Calculated properties

We ran PBEsol on HSE06 geometries on a complex of Ga-site Cd and a F interstitial in α-gallium nitride (charge -1, spin 1/2, about C1 symmetry, nucleus: F with 3 Ga at 1.99 to 2.17 Å, 1 N at 2.24 Å and 1 Cd at 2.37 Å, part of the defect, 2.24 Å from the atom with the most spin) (remark: in a test radical the isotropic part was over 25% off the all-electron value) and found that its Fermi contact hyperfine constant for ¹⁹F is 48.4 MHz and its anisotropic hf coupling A_aniso of ¹⁹F (A∥ = A_iso + 2A_aniso) is 101 MHz.